HfPt₆Sc (space group P4/mmm, tetragonal) by r2SCAN meta-GGA → V/N 15.9 Å^3/atom